initially unpassivated InP(110) with oxygen adsorbed to an areal density of 16.3 atoms/nm², reaction O(g) → O(surface), simulation cell with a 1.47 nm² cross-section parallel to the surface
functional: RPBE//r2SCAN+rVV10
remark: r2SCAN+rVV10 missed its lab check on metals; a rebuilt layer, which a real surface needn't reach
mean reaction energy (from zero up to this coverage): -5.45 eV

initially adsorbate-free p(2×2) buckled-dimer Si0.5Ge0.5(100), bearing 8.2 adsorbed H atoms per nm², reaction H(g) → H(surface), simulation cell with a 1.23 nm² cross-section parallel to the surface
functional: r2SCAN+rVV10
remark: this method missed its lab check on metals; a rebuilt layer, which a real surface needn't reach; one random arrangement of the alloy
mean reaction energy (from zero up to this coverage): -3.03 eV